According to HSE06 on r2SCAN geometries, an O atom (bonded to 1 Ga and 3 Zn; 3.63 Å from the defect) at an O vacancy holding one H (charge -1; as H on metal; the missing O was bonded to 2 In and 1 Ga; nearest metals Zn at 1.7 Å, In at 2.0 Å, In at 2.5 Å, Zn at 3.0 Å and Ga at 3.5 Å) in amorphous InGaZnO4 (cooled at 270 K/ps) (remark: such values missed their lab check; a learned potential made the glass; it may ionize in a larger cell; metals trap two of the electrons, and in HSE06 such forms are almost never as stable as charge +1) has a quadrupole coupling C_Q of ¹⁷O of -2.97 MHz.